{"formula": "aqueous-phase reaction of Si(OH)2F-OH with water that breaks the Si–O bond", "case": "microsolvated by 3 additional waters, in pure water, associative channel", "xc": "ωB97M-V/SMD//B3LYP-D4", "remark": "this method missed its lab check", "Gibbs energy of activation at 25 °C taken as the largest increase from the reactants or any preceding minimum [kJ mol⁻¹]": 59.5, "log10(k_Eyring/s⁻¹) per bond at 25 °C in pure water": 2.4}